When Ta₃Nb₄TiC₄ [P3m1, trigonal] is calculated with DFT-PBEsol, the DOS near EF (about ±0.4 eV) is 0.493 states/eV per atom.
When Ba₄As₃ [I4̄3d, cubic] (-1.5% uniaxial strain along [001]) is calculated with PBE+D4, the DOS near EF (about ±0.4 eV) is 0.657 states/eV per atom, the strain energy is 1.421 meV atom⁻¹ and the σ (uniaxial, tension positive) is -0.885 GPa.
We ran DFT-PBEsol on TiVSi₂ [Pmm2, orthorhombic] and found that its DOS near EF (about ±0.4 eV) is 0.701 states/eV per atom.
We ran DFT-PBEsol on LTO lanthanum cuprate and found that its DOS near EF (about ±0.4 eV) is 0.153 states/eV per atom.
When ZrVP [Pnma, orthorhombic] is calculated with DFT-r2SCAN, the DOS near EF (about ±0.4 eV) is 0.461 states/eV per atom.
When LiFe₆SnGe₃ [R3m, rhombohedral] (-2.4% biaxial strain in the (0001) plane) is calculated with DFT-PBEsol, the DOS near EF (about ±0.4 eV) is 0.736 states/eV per atom, the near-EF spin polarization is -50.91 %, the highest spin moment of any atom is 1.659 Bohr magnetons, the strain energy is 15.47 meV atom⁻¹ and the mean biaxial stress (tension positive) is -8.650 GPa.
We ran AM05 on HfZr₂NbO₈ [R3̄m, rhombohedral] (remark: doubtful) and found that its DOS near EF (about ±0.4 eV) is 0.316 states/eV per atom.
When V₂Al₅ [P4/mbm, tetragonal] (+1% uniaxial strain along [100]) is calculated with SCAN, the DOS near EF (about ±0.4 eV) is 0.549 states/eV per atom.
When tungsten disulfide [P2₁/c, monoclinic] is calculated with GFN1-xTB (tight binding), the DOS near EF (about ±0.4 eV) is 0.234 states/eV per atom and the relative energy vs. the P42/mnm polymorph is -114.0 meV atom⁻¹.
We ran r²SCAN+SOC on Zr₃Si₃Sb₈ [P6̄, hexagonal] and found that its DOS near EF (about ±0.4 eV) is 0.570 states/eV per atom.
We ran PBE+D3(BJ) on ZrMo3Se3Te5 [Pm] (+1.5% biaxial strain in the (001) plane) and found that its DOS near EF (about ±0.4 eV) is 0.475 states/eV per atom, its strain energy is 2.966 meV atom⁻¹ and its mean biaxial stress (tension positive) is 1.502 GPa.
We ran DFT-PBEsol on FeCuMn₄O₈ [F4̄3m, cubic] (remark: not the ground state) and found that its DOS near EF (about ±0.4 eV) is 0.565 states/eV per atom, its near-EF spin polarization is -93.41 % and its highest spin moment of any atom is 3.311 Bohr magnetons.
We ran DFT-PBE on Zn₆B₂C₃O₃ [Pmm2, orthorhombic] and found that its DOS near EF (about ±0.4 eV) is 0.184 states/eV per atom.
We ran DFT-PBE on delta-molybdenum mononitride [P6₃mc, hexagonal] (+2% biaxial strain in the (0001) plane, other dimensions held) (remark: doubtful: the average over energy may be far from the value at the Fermi level itself, and can even change the other way) and found that its DOS near EF (about ±0.4 eV) is 0.405 states/eV per atom.
When ScMnCo [Amm2] is calculated with optB88-vdW (remark: doubtful), the DOS near EF (about ±0.4 eV) is 1.121 states/eV per atom, the near-EF spin polarization is -0.24 % and the highest spin moment of any atom is 2.123 Bohr magnetons.
When SrScCu₁₀ [P6/mmm, hexagonal] (+3% uniaxial strain along [0001]) is calculated with RPBE, the DOS near EF (about ±0.4 eV) is 0.494 states/eV per atom, the strain energy is 5.691 meV atom⁻¹ and the σ (uniaxial, tension positive) is 3.739 GPa.
When W3AlC2 [P63/mmc] is calculated with DFT (LDA), the DOS near EF (about ±0.4 eV) is 0.661 states/eV per atom.
We ran DFT-PBE on HfTiV₂O₈ [P2, monoclinic] (-0.8% biaxial strain in the (001) plane) and found that its DOS near EF (about ±0.4 eV) is 0.390 states/eV per atom, its near-EF spin polarization is 97.05 %, its highest spin moment of any atom is 1.076 Bohr magnetons, its strain energy is 1.436 meV atom⁻¹ and its mean biaxial stress (tension positive) is -2.221 GPa.
We ran DFT-PBEsol on NbZrGe₂Si₈ [Amm2, orthorhombic] and found that its DOS near EF (about ±0.4 eV) is 0.322 states/eV per atom.
We ran DFT-PBEsol on Pt₂RhCu₉ [P4/mmm, tetragonal] and found that its DOS near EF (about ±0.4 eV) is 0.556 states/eV per atom.
We ran DFT-PBE on Pt₅Pd₂NiSi₈ [Pm, monoclinic] (+1.2% uniaxial strain along [010]) and found that its DOS near EF (about ±0.4 eV) is 0.278 states/eV per atom, its strain energy is 0.865 meV atom⁻¹ and its σ (uniaxial, tension positive) is 1.700 GPa.
When SrCaNi5Zn5 [Cmm2] (+3% uniaxial strain along [100]) is calculated with DFT (LDA), the DOS near EF (about ±0.4 eV) is 0.539 states/eV per atom, the strain energy is 5.496 meV atom⁻¹ and the σ (uniaxial, tension positive) is 3.720 GPa.
When IrPt₇Ge₂Si₆ [Pm, monoclinic] is calculated with DFT-r2SCAN, the DOS near EF (about ±0.4 eV) is 0.230 states/eV per atom.
When Si4Ge2CSn [P3m1] (P3m1 order with 8% unlike pairs) is calculated with DFT-r2SCAN, the DOS near EF (about ±0.4 eV) is 0.156 states/eV per atom.
When Ta6NbC7 [Immm] (+1% biaxial strain in the (010) plane) is calculated with DFT-PBEsol, the DOS near EF (about ±0.4 eV) is 0.325 states/eV per atom, the strain energy is 5.905 meV atom⁻¹ and the mean biaxial stress (tension positive) is 8.328 GPa.
When MgTi2O4 [Fd-3m] (at 2.5 GPa) is calculated with DFT (LDA), the DOS near EF (about ±0.4 eV) is 0.544 states/eV per atom.
We ran LAK on Au₂In₆Sn [P3̄m1, trigonal] (P3m1 order with 33% unlike pairs) (remark: doubtful) and found that its DOS near EF (about ±0.4 eV) is 0.304 states/eV per atom.
When WMo2N3 [C2/m] (-1.2% uniaxial strain along [001]) is calculated with DFT-PBEsol, the DOS near EF (about ±0.4 eV) is 0.443 states/eV per atom, the strain energy is 3.025 meV atom⁻¹ and the σ (uniaxial, tension positive) is -8.411 GPa.
When Si₆O [P3̄1c, trigonal] is calculated with DFT-PBE, the DOS near EF (about ±0.4 eV) is 0.368 states/eV per atom.
We ran WC on Ru₂Ni₅Ge₂Si₂ [P3m1, trigonal] and found that its DOS near EF (about ±0.4 eV) is 0.623 states/eV per atom.
When Zr₂Si₄C₅ [R3̄m, rhombohedral] is calculated with rVV10, the DOS near EF (about ±0.4 eV) is 0.214 states/eV per atom.
When Fe3Pt2Pd3Ag4 [P2/m] (on the lattice of Fe3Pt2Pd3Ni4) is calculated with DFT-PBEsol, the DOS near EF (about ±0.4 eV) is 0.876 states/eV per atom, the near-EF spin polarization is -65.00 % and the highest spin moment of any atom is 2.921 Bohr magnetons.